DFT results

The reaction tBuCOOH → O2CtBu* + H* (by O-H scission, opening one of the surface's Si-O bonds; tBuCOOH = pivalic acid) on methylated amorphous SiO₂ with 2.8 Si-CH₃/nm² and 1.4 OH/nm² (model of SiOCH) (1.45 nm² cell) was studied in rev-vdW-DF2//r2SCAN+rVV10 (remark: not checked against measurements; one patch of a glass that a learned potential made; the slab may have a lower form), where its final-state energy with products adsorbed, relative to reactants at infinite separation equals -0.70 eV.